PBEsol ΔSCF on r2SCAN+rVV10 geometries run on fluorinated bixbyite In2O3(111), with 10.1 F per nm², surface In atom (bonded to 4 F and 3 O; 2.1 Å below the surface's top heavy atom) (remark: its lab check passed, but had no case like this; one of several forms of this termination; its calibration, in a metal, may not carry over) finished: In 3d5/2 core ionization energy (vacuum-level reference, calibrated using one measured peak) = 451.35 eV
PBEsol ΔSCF on r2SCAN+rVV10 geometries run on bare a-InGaZnO4, surface In atom (bonded to 4 O, and to N of the adsorbate; 1.1 Å below the adsorbate-free surface's top heavy atom) beside intact adsorbed Zr(NMe2)4, surface coverage 0.86 nm⁻² (remark: its lab check passed, but had no case like this; one small patch, and a learned potential made the glass; partly dissociated, with a bond stretched by over 18%; its calibration, in a metal, may not carry over) finished: In 3d5/2 XPS peak position on a binding-energy scale zeroed at the adsorbate-free surface's vacuum level and calibrated with one measured line = 450.01 eV